First-principles data

Within PBEsol+DMFT, Co3NiAg2Al15 in Cm is found to have a max. long-lived d moment (PM state) of 0.345 Bohr magnetons, a maximum equal-time d-shell moment of 1.386 Bohr magnetons and a mass enhancement m*/m of 1.457.
Ru₄Zr₃Mg in C2/m was studied in PBEsol+DMFT, where its max. long-lived d moment (PM state) equals 0.037 Bohr magnetons, its maximum equal-time d-shell moment equals 1.450 Bohr magnetons and its mass enhancement m*/m equals 1.080.
A (100)-oriented surface of Co₂SrGeP in I4mm (5.7 Å slab) was studied in PBEsol+DMFT, where its max. long-lived d moment (PM state) equals 0.465 Bohr magnetons, its maximum equal-time d-shell moment equals 1.428 Bohr magnetons and its mass enhancement m*/m equals 1.526.
Se incorporated on the Ge sublattice (Se_Ge) in nickel germanate in Fd-3m (1/8 substitution) was studied in PBEsol+DMFT, where its max. long-lived d moment (PM state) equals 1.874 Bohr magnetons and its maximum equal-time d-shell moment equals 1.908 Bohr magnetons.
Within PBEsol+DMFT, Ni₅Pt₃Mn₂ in P4/mmm is found to have a max. long-lived d moment (PM state) of 3.440 Bohr magnetons and a maximum equal-time d-shell moment of 3.616 Bohr magnetons.
CoIr₂Zr in C2/m was studied in PBEsol+DMFT, where its max. long-lived d moment (PM state) equals 0.414 Bohr magnetons, its maximum equal-time d-shell moment equals 1.522 Bohr magnetons and its mass enhancement m*/m equals 1.365.
Fe incorporated on the Cu sublattice (Fe_Cu) in 3R-copper aluminum oxide (25% Fe doping) was studied in PBEsol+DMFT, where its max. long-lived d moment (PM state) equals 3.191 Bohr magnetons and its maximum equal-time d-shell moment equals 3.289 Bohr magnetons.
Nb₇BaO₉ in P4/mmm was studied in PBEsol+DMFT, where its max. long-lived d moment (PM state) equals 0.129 Bohr magnetons and its maximum equal-time d-shell moment equals 1.580 Bohr magnetons.
Within PBEsol+DMFT, MnGa2Se4 in I-4 is found to have a max. long-lived d moment (PM state) of 4.794 Bohr magnetons and a maximum equal-time d-shell moment of 4.816 Bohr magnetons.
Within PBEsol+DMFT, layered perovskite distrontium ruthenate is found to have a max. long-lived d moment (PM state) of 0.838 Bohr magnetons, a maximum equal-time d-shell moment of 1.732 Bohr magnetons and a mass enhancement m*/m of 1.915.
ilmenite-type lithium niobate was studied in PBEsol+DMFT, where its max. long-lived d moment (PM state) equals 0.051 Bohr magnetons and its maximum equal-time d-shell moment equals 1.366 Bohr magnetons.
A (111)-oriented surface of Ni₃Sb in Pm-3m (6.4 Å slab) was studied in PBEsol+DMFT, where its max. long-lived d moment (PM state) equals 0.152 Bohr magnetons, its maximum equal-time d-shell moment equals 0.993 Bohr magnetons and its mass enhancement m*/m equals 1.579.